[LAK on r2SCAN geometries] amorphous ternary oxide containing gallium and zinc in a mole ratio of 5 to 1, O atom (bonded to 3 Ga; 1.84 Å from the defect) at an O vacancy with two H 2.7 and 4.2 Å away (charge +2; as one H on metal and a hydroxyl; the missing O was bonded to 3 Ga; the metals nearest to the vacant site are Ga at 2.0 Å, Ga at 2.1 Å, Ga at 2.4 Å, Ga at 2.8 Å and Ga at 3.4 Å) (remark: such values missed their lab check; a learned potential made the glass): ¹⁷O C_Q = 4.36 MHz
[LAK on r2SCAN geometries] non-crystalline Ga2O3, O atom (bonded to 3 Ga; 3.38 Å from the defect) at an O vacancy with one H 3.0 Å away (charge -1; as H on metal; the missing O was bonded to 3 Ga; the metals nearest to the vacant site are Ga at 1.5 Å, Ga at 1.8 Å, Ga at 2.3 Å, Ga at 3.2 Å and Ga at 3.5 Å) (remark: such values missed their lab check; a learned potential made the glass; metals trap two of the electrons): ¹⁷O C_Q = 5.41 MHz
[HSE06 on r2SCAN geometries] amorphous mixed oxide of indium, gallium and zinc in the atomic proportions 3:1:1, O atom (bonded to 3 In and 1 Zn; 2.71 Å from the defect) at an O vacancy (charge 0; the missing O was bonded to 4 In; nearest metals In at 1.9 Å, In at 2.3 Å, In at 2.6 Å, In at 2.6 Å and In at 2.8 Å) (remark: such values missed their lab check; a learned potential made the glass; it may ionize in a larger cell): ¹⁷O C_Q = 2.94 MHz
[HSE06 on r2SCAN geometries] amorphous ternary oxide containing indium and zinc in a mole ratio of 2 to 1, O atom (bonded to 3 In and 1 Zn; 3.56 Å from the defect) at an O vacancy (charge +2; the missing O was bonded to 1 In and 3 Zn; nearest metals Zn at 1.9 Å, Zn at 2.3 Å, Zn at 2.4 Å, In at 2.5 Å and In at 3.3 Å) (remark: such values missed their lab check; a learned potential made the glass): ¹⁷O C_Q = -1.65 MHz
[HSE06 on r2SCAN geometries] amorphous ternary oxide containing gallium and zinc in a mole ratio of 1 to 1, O atom (bonded to 2 Ga and 2 Zn; 3.63 Å from the defect) at interstitial H (charge -1; as H on metal; nearest metals Zn at 1.7 Å, Zn at 1.7 Å, Ga at 2.6 Å, Ga at 3.0 Å and Zn at 3.4 Å) (remark: such values missed their lab check; a learned potential made the glass; the structure isn't a minimum in HSE06; usually not the lowest form at this charge): ¹⁷O C_Q = -3.55 MHz
[LAK on r2SCAN geometries] amorphous ternary oxide containing indium and zinc in a mole ratio of 5 to 1, O atom (bonded to 3 In; 3.39 Å from the defect) at an O vacancy (charge +2; the missing O was bonded to 1 In and 2 Zn; nearest metals Zn at 2.0 Å, Zn at 2.1 Å, In at 2.3 Å, Zn at 3.2 Å and In at 3.6 Å) (remark: such values missed their lab check; a learned potential made the glass): ¹⁷O C_Q = 4.05 MHz
[r²SCAN] amorphous mixed oxide of indium, gallium and zinc in the atomic proportions 2:1:1, O atom (bonded to 4 In; 2.25 Å from the defect) at interstitial H (charge -1; as H on metal; nearest metals In at 1.8 Å, In at 2.1 Å, In at 2.8 Å, Ga at 3.1 Å and In at 3.2 Å) (remark: such values missed their lab check; a learned potential made the glass; usually not the lowest form at this charge): ¹⁷O C_Q = 2.15 MHz, asymmetry parameter η of the electric field gradient tensor = 0.34
[HSE06 on r2SCAN geometries] amorphous ternary oxide containing indium and gallium in a mole ratio of 2 to 1, O atom (bonded to 1 In and 2 Ga; 3.91 Å from the defect) at interstitial H (charge -1; as H on metal; nearest metals Ga at 1.6 Å, In at 2.1 Å, In at 2.6 Å, In at 3.2 Å and In at 3.5 Å) (remark: such values missed their lab check; a learned potential made the glass; usually not the lowest form at this charge): ¹⁷O C_Q = 3.92 MHz
[r²SCAN] amorphous mixed oxide of indium, gallium and zinc in the atomic proportions 1:4:1, O atom (bonded to 2 In and 2 Zn; 2.73 Å from the defect) at interstitial H (charge -1; as H on metal; nearest metals In at 1.8 Å, Ga at 2.2 Å, Ga at 2.5 Å, Ga at 2.7 Å and In at 2.8 Å) (remark: such values missed their lab check; a learned potential made the glass; usually not the lowest form at this charge; includes a lasting rearrangement of the glass): ¹⁷O C_Q = 2.08 MHz, asymmetry parameter η of the electric field gradient tensor = 0.30
[LAK on r2SCAN geometries] amorphous mixed oxide of indium, gallium and zinc in the atomic proportions 4:1:1, O atom (bonded to 4 In; 3.61 Å from the defect) at an O vacancy holding one H (charge -1; as H on metal; the missing O was bonded to 4 In; nearest metals In at 1.9 Å, In at 1.9 Å, In at 2.2 Å, In at 2.7 Å and In at 3.9 Å) (remark: such values missed their lab check; a learned potential made the glass; it may ionize in a larger cell; metals trap two of the electrons, and in HSE06 such forms are almost never as stable as charge +1): ¹⁷O C_Q = 1.76 MHz
[r2SCAN with semicore states] amorphous In-Ga-Zn oxide (In:Ga:Zn = 2:3:1), O atom (bonded to 3 Ga at 1.83 to 1.95 Å), defect-free, quenched sample 8 (remark: such values missed their lab check; a learned potential made the glass): ¹⁷O C_Q = 5.43 MHz
[HSE06 on r2SCAN geometries] amorphous In-Ga oxide (In:Ga = 1:2), O atom (bonded to 2 In and 1 Ga; 2.65 Å from the defect) at an O vacancy holding two H (charge +2; as one H on metal and a hydroxyl; the missing O was bonded to 1 In and 2 Ga; nearest metals Ga at 1.9 Å, In at 2.2 Å, Ga at 2.5 Å, Ga at 2.8 Å and Ga at 3.6 Å) (remark: such values missed their lab check; a learned potential made the glass): ¹⁷O C_Q = 4.91 MHz
[HSE06 on r2SCAN geometries] amorphous In-Ga-Zn oxide (In:Ga:Zn = 10:1:1), O atom (bonded to 3 In; 3.35 Å from the defect) at interstitial H (charge -1; as H on metal; nearest metals In at 1.9 Å, In at 2.0 Å, Zn at 2.5 Å, In at 3.0 Å and In at 3.6 Å) (remark: such values missed their lab check; a learned potential made the glass; usually not the lowest form at this charge): ¹⁷O C_Q = 5.35 MHz
[LAK on r2SCAN geometries] amorphous In-Ga-Zn oxide (In:Ga:Zn = 1:3:6), O atom (bonded to 1 Ga and 2 Zn; 3.02 Å from the defect) at an O vacancy holding one H (charge -1; as H on metal; the missing O was bonded to 1 Ga and 3 Zn; nearest metals Zn at 1.5 Å, Ga at 1.7 Å, Zn at 2.0 Å, Zn at 2.3 Å and Ga at 3.4 Å) (remark: such values missed their lab check; a learned potential made the glass; metals trap two of the electrons, and in HSE06 such forms are almost never as stable as charge +1): ¹⁷O C_Q = 4.25 MHz
[HSE06 on r2SCAN geometries] amorphous mixed oxide of indium, gallium and zinc in the atomic proportions 2:1:3, O atom (bonded to 1 In and 2 Ga; 3.00 Å from the defect) at an O vacancy holding one H (charge -1; as H on metal; the missing O was bonded to 2 In and 1 Ga; nearest metals Ga at 2.0 Å, In at 2.4 Å, In at 2.4 Å, Zn at 3.1 Å and Ga at 3.1 Å) (remark: such values missed their lab check; a learned potential made the glass; it may ionize in a larger cell; metals trap two of the electrons, and in HSE06 such forms are almost never as stable as charge +1; includes a lasting rearrangement of the glass): ¹⁷O C_Q = 3.36 MHz
[LAK on r2SCAN geometries] amorphous Ga-Zn oxide (Ga:Zn = 2:1), O atom (bonded to 2 Ga and 1 Zn at 1.84 to 1.85 Å), defect-free, quenched sample 8 (remark: such values missed their lab check; a learned potential made the glass): ¹⁷O C_Q = 4.71 MHz
[LAK on r2SCAN geometries] amorphous ternary oxide containing indium and gallium in a mole ratio of 1 to 5, O atom (bonded to 3 Ga; 3.33 Å from the defect) at an O vacancy (charge +2; the missing O was bonded to 3 Ga; nearest metals Ga at 1.9 Å, Ga at 1.9 Å, Ga at 2.0 Å, Ga at 3.5 Å and Ga at 3.6 Å) (remark: such values missed their lab check; a learned potential made the glass): ¹⁷O C_Q = 4.81 MHz
[r²SCAN] amorphous ternary oxide containing indium and zinc in a mole ratio of 1 to 5, O atom (bonded to 4 Zn; 3.16 Å from the defect) at an O vacancy holding one H (charge -1; as H on metal; the missing O was bonded to 1 In and 3 Zn; nearest metals Zn at 1.6 Å, Zn at 1.9 Å, In at 2.1 Å, Zn at 2.5 Å and Zn at 3.1 Å) (remark: such values missed their lab check; a learned potential made the glass; it may ionize in a larger cell; metals trap two of the electrons, and in HSE06 such forms are almost never as stable as charge +1): ¹⁷O C_Q = 3.13 MHz, asymmetry parameter η of the electric field gradient tensor = 0.64
[LAK on r2SCAN geometries] amorphous mixed oxide of indium, gallium and zinc in the atomic proportions 3:2:1, O atom (bonded to 3 In and 1 Zn; 3.05 Å from the defect) at interstitial H (charge -1; as H on metal; nearest metals Zn at 1.7 Å, In at 1.8 Å, In at 2.6 Å, In at 3.3 Å and Ga at 3.7 Å) (remark: such values missed their lab check; a learned potential made the glass; usually not the lowest form at this charge): ¹⁷O C_Q = -1.03 MHz
[HSE06 on r2SCAN geometries] amorphous InGaZnO4 generated with a cooling rate of 3 K/ps, O atom (bonded to 2 In and 2 Ga; to 2 In and 1 Ga without the defect; 2.99 Å from the defect) at an O vacancy holding one H (charge -1; as H on metal; the missing O was bonded to 2 In and 2 Zn; nearest metals In at 1.7 Å, Zn at 1.9 Å, In at 2.1 Å, Zn at 2.4 Å and Ga at 3.4 Å) (remark: such values missed their lab check; a learned potential made the glass; it may ionize in a larger cell; metals trap two of the electrons, and in HSE06 such forms are almost never as stable as charge +1): ¹⁷O C_Q = -3.69 MHz
[HSE06 on r2SCAN geometries] amorphous ternary oxide containing indium and zinc in a mole ratio of 1 to 1, O atom (bonded to 2 In and 2 Zn; 2.98 Å from the defect) at interstitial H (charge -1; as H on metal; nearest metals In at 1.8 Å, In at 1.9 Å, Zn at 2.9 Å, Zn at 3.0 Å and Zn at 3.2 Å) (remark: such values missed their lab check; a learned potential made the glass; usually not the lowest form at this charge): ¹⁷O C_Q = 3.63 MHz
[LAK on r2SCAN geometries] amorphous ternary oxide containing gallium and zinc in a mole ratio of 1 to 5, O atom (bonded to 1 Ga and 3 Zn; 2.71 Å from the defect) at interstitial H (charge -1; as H on metal; nearest metals Zn at 1.7 Å, Zn at 1.8 Å, Zn at 2.9 Å, Zn at 3.0 Å and Ga at 3.1 Å) (remark: such values missed their lab check; a learned potential made the glass; usually not the lowest form at this charge): ¹⁷O C_Q = 3.03 MHz
[LAK on r2SCAN geometries] amorphous ternary oxide containing gallium and zinc in a mole ratio of 1 to 2, O atom (bonded to 2 Ga and 1 Zn; 3.34 Å from the defect) at interstitial H (charge -1; as a hydroxyl; nearest metals Ga at 2.5 Å, Zn at 2.6 Å, Ga at 2.7 Å, Zn at 2.7 Å and Zn at 2.7 Å) (remark: such values missed their lab check; a learned potential made the glass; metals trap two of the electrons, and in HSE06 such forms are almost never as stable as charge +1; the sign means little, as η is near 1): ¹⁷O C_Q = 4.54 MHz
[r²SCAN] amorphous ternary oxide containing indium and gallium in a mole ratio of 1 to 1, O atom (bonded to 1 In and 2 Ga; 2.83 Å from the defect) at an O vacancy (charge 0; the missing O was bonded to 1 In and 2 Ga; nearest metals In at 1.3 Å, Ga at 1.6 Å, In at 3.5 Å, Ga at 3.5 Å and Ga at 3.5 Å) (remark: such values missed their lab check; a learned potential made the glass; includes a lasting rearrangement of the glass): ¹⁷O C_Q = 5.61 MHz, asymmetry parameter η of the electric field gradient tensor = 0.35
[HSE06 on r2SCAN geometries] amorphous ternary oxide containing indium and zinc in a mole ratio of 1 to 2, O atom (bonded to 2 In and 2 Zn; 3.32 Å from the defect) at interstitial H (charge -1; as H on metal; nearest metals Zn at 1.6 Å, Zn at 1.9 Å, In at 2.2 Å, Zn at 3.0 Å and In at 3.4 Å) (remark: such values missed their lab check; a learned potential made the glass; usually not the lowest form at this charge): ¹⁷O C_Q = -2.03 MHz
[r2SCAN with semicore states] amorphous In2O3, O atom (bonded to 4 In at 2.13 to 2.27 Å), defect-free, quenched sample 5 (remark: such values missed their lab check; a learned potential made the glass): ¹⁷O C_Q = 1.69 MHz
[r2SCAN with semicore states] amorphous ternary oxide containing indium and gallium in a mole ratio of 3 to 1, O atom (bonded to 4 In at 2.15 to 2.33 Å), defect-free quenched configuration #7 (remark: such values missed their lab check; a learned potential made the glass; the sign means little, as η is near 1): ¹⁷O C_Q = 1.62 MHz
[LAK on r2SCAN geometries] amorphous mixed oxide of indium, gallium and zinc in the atomic proportions 2:1:2, O atom (bonded to 1 In, 1 Ga and 2 Zn; 3.22 Å from the defect) at interstitial H (charge +1; as a hydroxyl; nearest metals Zn at 2.4 Å, Zn at 2.5 Å, Zn at 2.5 Å, In at 2.6 Å and In at 3.0 Å) (remark: such values missed their lab check; a learned potential made the glass; includes a lasting rearrangement of the glass): ¹⁷O C_Q = 1.63 MHz
[LAK on r2SCAN geometries] amorphous In-Zn oxide (In:Zn = 1:3), O atom (bonded to 2 In and 2 Zn; 3.76 Å from the defect) at interstitial H (charge +1; as a hydroxyl; nearest metals Zn at 2.3 Å, Zn at 2.5 Å, Zn at 2.5 Å, Zn at 2.5 Å and In at 2.6 Å) (remark: such values missed their lab check; a learned potential made the glass): ¹⁷O C_Q = -0.79 MHz